DFT results

Calculations on monoclinic Zr3S4Te2 (#12) with HSE06+D3(BJ) yield a density of states within about 0.2 eV of the Fermi level of 0.112 states/eV per atom.

With r²SCAN, we obtain for orthorhombic In4NAs3 (#25) (+0.75% biaxial strain in the (001) plane) a density of states within about 0.2 eV of the Fermi level of 0.028 states/eV per atom, an energy relative to the unstrained cell of 0.642 meV/atom and a mean in-plane stress, positive in tension of 0.620 GPa.

Calculations on Ge3Si4 (C2/m) (on the lattice of Pt3Si4) with GGA-PBEsol yield a density of states within about 0.2 eV of the Fermi level of 0.406 states/eV per atom.

Calculations on trigonal Ag2CeN2 (#164) (-1.2% biaxial strain in the (0001) plane) with GGA-PBEsol yield a density of states within about 0.2 eV of the Fermi level of 0.228 states/eV per atom, an energy relative to the unstrained cell of 2.589 meV/atom and a mean in-plane stress, positive in tension of -2.161 GPa.

With TPSS, we obtain for Co3Ni (P-6m2) (at 4 GPa) a density of states within about 0.2 eV of the Fermi level of 0.882 states/eV per atom, a mean Fermi velocity of 3.230 10⁵ m/s, a spin polarisation near the Fermi level of -68.53 % and a largest spin moment on one atom of 1.728 μB.

Calculations on trigonal AgSnSb (#156) (-0.5% biaxial strain in the (0001) plane) with HSE12s yield a density of states within about 0.2 eV of the Fermi level of 0.355 states/eV per atom and a mean Fermi velocity of 9.261 10⁵ m/s.

With r²SCAN, we obtain for tetragonal NbVRu4Zn2 (#123) a density of states within about 0.2 eV of the Fermi level of 0.572 states/eV per atom.

With AM05, we obtain for CuPo (F-43m) a density of states within about 0.2 eV of the Fermi level of 0.742 states/eV per atom and a mean Fermi velocity of 6.296 10⁵ m/s.

Calculations on orthorhombic Nb4Al (#69) (-1.5% uniaxial strain along [001]) with SCAN+rVV10 yield a density of states within about 0.2 eV of the Fermi level of 0.938 states/eV per atom.

Calculations on tetragonal Ca3Ag2Ga (#123) (+1% biaxial strain in the (100) plane) with rev-vdW-DF2 yield a density of states within about 0.2 eV of the Fermi level of 0.613 states/eV per atom.

Calculations on trigonal AuPd2CuSn2 (#156) (+1% uniaxial strain along [1-100]) with GGA-PBEsol yield a density of states within about 0.2 eV of the Fermi level of 0.315 states/eV per atom, an energy relative to the unstrained cell of -0.051 meV/atom and a uniaxial stress, positive in tension of -0.565 GPa.

With GGA-PBEsol, we obtain for rhombohedral V3Mo2 (#166) (+3% uniaxial strain along [11-20]) a density of states within about 0.2 eV of the Fermi level of 0.938 states/eV per atom, an energy relative to the unstrained cell of 5.201 meV/atom and a uniaxial stress, positive in tension of 3.594 GPa.

Calculations on Fe2Co (P-3m1) (-2.4% biaxial strain in the (0001) plane) with r²SCAN yield a density of states within about 0.2 eV of the Fermi level of 0.379 states/eV per atom, a mean Fermi velocity of 6.147 10⁵ m/s, a spin polarisation near the Fermi level of -34.33 %, a largest spin moment on one atom of 2.824 μB, an orbital moment of the most magnetic element of 0.052 μB and an energy relative to the unstrained cell of 18.43 meV/atom.

Calculations on orthorhombic Ni2CoAl3 (#65) with r²SCAN yield a density of states within about 0.2 eV of the Fermi level of 0.548 states/eV per atom.

With AM05, we obtain for rhombohedral Ag2F3 (#167) (started as R-3c) a density of states within about 0.2 eV of the Fermi level of 0.432 states/eV per atom.

Calculations on orthorhombic Ru2CoAgAl6 (#38) (at 15 GPa) with GGA-PBEsol yield a density of states within about 0.2 eV of the Fermi level of 0.347 states/eV per atom.

Calculations on hexagonal YZnAl (#194) (-1.2% biaxial strain in the (0001) plane) with r²SCAN (remark: doubtful: the average over energy may be far from the value at the Fermi level itself, and can even change the other way) yield a density of states within about 0.2 eV of the Fermi level of 0.495 states/eV per atom.

With r²SCAN, we obtain for orthorhombic RuIrO4 (#65) a density of states within about 0.2 eV of the Fermi level of 0.433 states/eV per atom.

With LDA (VWN), we obtain for tetragonal Y3ZrRh4 (#123) (remark: doubtful: the k-mesh, or the interpolation on it, may be too coarse) a density of states within about 0.2 eV of the Fermi level of 0.523 states/eV per atom.

Calculations on rhombohedral GeIn2Te4 (#166) (on the lattice of GeBi2Te4) with r2SCAN+rVV10 yield a density of states within about 0.2 eV of the Fermi level of 0.187 states/eV per atom.

With PBEsol+SOC, we obtain for tetragonal EuCo4As3 (#123) (on the lattice of EuCo4P3) a density of states within about 0.2 eV of the Fermi level of 0.624 states/eV per atom, a largest spin moment on one atom of 6.419 μB and a largest orbital moment on one atom, in size of 0.324 μB.

Calculations on tetragonal HfMgTi2Sb2 (#107) with mTASK (remark: doubtful: the average over energy may be far from the value at the Fermi level itself, and can even change the other way) yield a density of states within about 0.2 eV of the Fermi level of 0.702 states/eV per atom.

Calculations on tetragonal CoNi2Sn (#123) with r²SCAN yield a density of states within about 0.2 eV of the Fermi level of 0.526 states/eV per atom, a mean Fermi velocity of 2.541 10⁵ m/s, a spin polarisation near the Fermi level of -46.49 % and a largest spin moment on one atom of 1.113 μB.

With AM05, we obtain for tetragonal Ni2B (#140) (+1% uniaxial strain along [001]) a density of states within about 0.2 eV of the Fermi level of 0.604 states/eV per atom.